LaTiPt2Zn (I-4m2), +2.25% (100) biaxial strain
functional: r2SCAN+SOC
density of electronic states g(E) within roughly 0.2 eV on either side of the Fermi level: 0.888 states/eV per atom

CdZn2In2O6 (R3m), -1.5% biaxial strain in the (11-20) plane
functional: DFT-HSE06
calculated minimum direct band gap: 2.095 eV
strain-induced change in total energy: 3.440 meV atom⁻¹
average in-plane stress (σ_xx + σ_yy)/2 (tensile > 0): -2.703 GPa

gray antimony (Sb), [1-100], [0001] shear strain component = +1.12%
functional: optB88-vdW
lowest optical phonon frequency at Γ (imaginary shown as negative): 104.7 cm-1

In2Ga2STe3 (P3m1)
functional: HISS
calculated electronic band gap: 1.23 eV